Calculated properties

Calculations on a free-standing (101) film of 6 cation layers cut from tetragonal (P42/nmc) HfO2 (indexed on a 3.6 × 3.6 × 5.2 Å cell, bare, doped with 1 Al for Hf and 1 interstitial H per 45 Å² cell, dopants in the outermost cation layer) with r2SCAN+rVV10 (remark: not checked against measurements; includes the doped film's leaving its phase) yield an average ECN of Al of 4.9, an avg. bond length (Al) of 1.869 angstrom, a mean Al Bader charge of 2.50 e, a minimum separation d_min between aluminum and hydrogen atoms of 4.38 angstrom and a bond-vector change averaged over bonds far from the dopants of 0.49 angstrom.
Calculations on an unsupported 6-cation-layer (001) slab cleaved from ferroelectric o-ZrO2 (Pca21) (polar c axis, 1×2 cell, 2 OH⁻ on the P+ face and 2 H⁺ on the P− face, 2 Al_Zr + 1 V_O per 53 Å² cell, Al in the outermost cation layer of the P+ face) with r2SCAN+rVV10 (remark: not checked against measurements; includes a lasting rearrangement of the host) yield an average ECN of Al of 4.0, an avg. bond length (Al) of 1.776 angstrom, a mean Al Bader charge of 2.48 e, a nearest-neighbor Al–Al distance of 3.49 angstrom, a min. V_O–Al spacing of 2.27 angstrom and a bond-vector change averaged over bonds far from the dopants of 0.03 angstrom.